Simulation summary

gaseous InH2(NiPr2), name: (diisopropylamido)dihydridoindium by G0W0@ωB97X-D3(BJ)//ωB97X-D3(BJ) (remark: not checked against measurements) => binding energy of occupied level 8 (counted from the highest, with levels of like energy grouped) 13.6 eV, binding energy of occupied level 9 (counted from the highest, with levels of like energy grouped) 14.0 eV, binding energy of occupied level 10 (counted from the highest, with levels of like energy grouped) 14.4 eV, binding energy of occupied level 11 (counted from the highest, with levels of like energy grouped) 14.7 eV, binding energy of occupied level 12 (counted from the highest, with levels of like energy grouped) 15.4 eV, binding energy of occupied level 13 (counted from the highest, with levels of like energy grouped) 16.4 eV
gaseous InF2Cl, name: chlorodifluoroindium by G0W0@ωB97X-D3(BJ)//ωB97X-D3(BJ) (remark: not checked against measurements) => binding energy of occupied level 8 (counted from the highest, with levels of like energy grouped) 25.2 eV, binding energy of occupied level 9 (counted from the highest, with levels of like energy grouped) 26.8 eV, binding energy of occupied level 10 (counted from the highest, with levels of like energy grouped) 27.2 eV, binding energy of occupied level 11 (counted from the highest, with levels of like energy grouped) 35.6 eV
gaseous ZnH(NMe2), name: (dimethylamido)hydridozinc by G0W0@ωB97X-D3(BJ)//ωB97X-D3(BJ) (remark: not checked against measurements) => binding energy of occupied level 8 (counted from the highest, with levels of like energy grouped) 15.5 eV, binding energy of occupied level 9 (counted from the highest, with levels of like energy grouped) 17.1 eV, binding energy of occupied level 10 (counted from the highest, with levels of like energy grouped) 17.2 eV, binding energy of occupied level 11 (counted from the highest, with levels of like energy grouped) 20.1 eV, binding energy of occupied level 12 (counted from the highest, with levels of like energy grouped) 22.7 eV, binding energy of occupied level 13 (counted from the highest, with levels of like energy grouped) 27.1 eV
gaseous Si(NCO)4, name: tetrakis(isocyanato)silane by G0W0@ωB97X-D3(BJ)//ωB97X-D3(BJ) (remark: not checked against measurements) => binding energy of occupied level 8 (counted from the highest, with levels of like energy grouped) 23.1 eV, binding energy of occupied level 9 (counted from the highest, with levels of like energy grouped) 29.8 eV, binding energy of occupied level 10 (counted from the highest, with levels of like energy grouped) 34.7 eV
gaseous In(NMe2), name: (dimethylamido)indium by G0W0@ωB97X-D3(BJ)//ωB97X-D3(BJ) (remark: not checked against measurements) => binding energy of occupied level 8 (counted from the highest, with levels of like energy grouped) 15.5 eV, binding energy of occupied level 9 (counted from the highest, with levels of like energy grouped) 19.4 eV, binding energy of occupied level 10 (counted from the highest, with levels of like energy grouped) 22.5 eV, binding energy of occupied level 11 (counted from the highest, with levels of like energy grouped) 23.9 eV, binding energy of occupied level 12 (counted from the highest, with levels of like energy grouped) 26.8 eV
gaseous SbCl2(SMe), name: dichloro(methanethiolato)antimony by G0W0@ωB97X-D3(BJ)//ωB97X-D3(BJ) (remark: not checked against measurements) => binding energy of occupied level 8 (counted from the highest, with levels of like energy grouped) 15.3 eV, binding energy of occupied level 9 (counted from the highest, with levels of like energy grouped) 17.7 eV, binding energy of occupied level 10 (counted from the highest, with levels of like energy grouped) 21.0 eV, binding energy of occupied level 11 (counted from the highest, with levels of like energy grouped) 24.4 eV, binding energy of occupied level 12 (counted from the highest, with levels of like energy grouped) 24.7 eV, binding energy of occupied level 13 (counted from the highest, with levels of like energy grouped) 25.5 eV
gaseous GaH3(OMe2), name: (dimethyl ether)trihydridogallium by G0W0@ωB97X-D3(BJ)//ωB97X-D3(BJ) (remark: not checked against measurements) => binding energy of occupied level 8 (counted from the highest, with levels of like energy grouped) 17.4 eV, binding energy of occupied level 9 (counted from the highest, with levels of like energy grouped) 17.9 eV, binding energy of occupied level 10 (counted from the highest, with levels of like energy grouped) 22.4 eV, binding energy of occupied level 11 (counted from the highest, with levels of like energy grouped) 24.7 eV, binding energy of occupied level 12 (counted from the highest, with levels of like energy grouped) 25.1 eV, binding energy of occupied level 13 (counted from the highest, with levels of like energy grouped) 25.1 eV
gaseous GaMe2(nPr), name: dimethyl(propyl)gallium by G0W0@ωB97X-D3(BJ)//ωB97X-D3(BJ) (remark: not checked against measurements) => binding energy of occupied level 8 (counted from the highest, with levels of like energy grouped) 15.1 eV, binding energy of occupied level 9 (counted from the highest, with levels of like energy grouped) 15.6 eV, binding energy of occupied level 10 (counted from the highest, with levels of like energy grouped) 19.2 eV, binding energy of occupied level 11 (counted from the highest, with levels of like energy grouped) 21.6 eV, binding energy of occupied level 12 (counted from the highest, with levels of like energy grouped) 21.9 eV, binding energy of occupied level 13 (counted from the highest, with levels of like energy grouped) 25.0 eV